r²SCAN predicts that a gold-on-hafnium substitution (Au_Hf) in monoclinic hafnia (No. 14) (net magnetization 0 μB (q = -3), 1 μB (q = -4)) (remark: it has rearranged away from the named sites; one charge is never the lowest (negative U); the host also self-traps holes; such barriers missed their lab check, and real ones can be far lower) has a classical hole-capture energy barrier from the crossing of the configuration-coordinate curves, initial charge -4 of 2.34 eV.